Simulation summary

HSEsol predicts that Pb31TeSe32 in Cm has an enthalpy of formation of -0.55 eV per atom. r²SCAN predicts that Ba2 Ga1 Zn1 in P21/m has an enthalpy of formation of -0.34 eV per atom. r²SCAN predicts that F1 Hf1 La1 O3 in Cc has an enthalpy of formation of -3.92 eV per atom. r²SCANh predicts that C12 Ge1 Si11 in P31m has an enthalpy of formation of -0.25 eV per atom. r²SCAN+rVV10 gives K2 Sc9 Te10 in P-3m1 an enthalpy of formation of -1.29 eV per atom. r²SCAN gives Ni18Ge7Si2 in R3m an enthalpy of formation of -0.32 eV per atom. HSEsol predicts that Cd24 Mg6 Se29 Sn1 in C2 has an enthalpy of formation of -0.80 eV per atom. r²SCAN gives KNb2CS2 in P-3m1 an enthalpy of formation of -1.11 eV per atom. r²SCAN predicts that Au1 Cs7 I8 O48 Sn8 in C2 has an enthalpy of formation of -1.07 eV per atom. r²SCAN predicts that spinel CdIn2Se4 has an enthalpy of formation of -0.72 eV per atom. r²SCAN gives BaTiN2 in Cmce an enthalpy of formation of -1.50 eV per atom. r²SCAN predicts that CsLaTe2 in R-3m has an enthalpy of formation of -1.77 eV per atom. r²SCAN+rVV10 predicts that In3 S2 Se3 Ti1 in P3 has an enthalpy of formation of -0.93 eV per atom. r²SCAN predicts that Bi2Ge2S5 in Pnma has an enthalpy of formation of -0.31 eV per atom. r²SCAN gives Hf2GaC in Cmcm an enthalpy of formation of -0.79 eV per atom. r²SCAN predicts that Mo2 Ni1 Ru1 in Pmmn has an enthalpy of formation of 0.00 eV per atom.